[r2SCAN+rVV10] short-circuited TiN(111)/Pca2_1-HfO2(001)/TiN(111) heterostructure with each electrode terminated by its Ti plane, 8 cation planes thick, rock-salt TiN strained to fit the film, abrupt single-domain model, polarization counted from cubic fluorite, with 1/2 O added and 1/2 H added for each outermost cation at its top interface, polarized toward the top interface, at the interface that the polarization points toward (remark: not checked against measurements): maximum height of the film's O atoms above its outermost cation plane = 1.57 Å
[r2SCAN+rVV10] shorted metal-ferroelectric-metal structure of Pca2_1 HfO2(111) with Ru(0001) as top and bottom electrodes, 6 cation planes thick, hcp Ru strained to fit the film, abrupt single-domain model, polarization counted from cubic fluorite, with 1/2 O added and 1/2 H added for each outermost cation at its top interface, polarized away from the top interface, at the interface that the polarization points away from (remark: not checked against measurements): maximum height of the film's O atoms above its outermost cation plane = 2.14 Å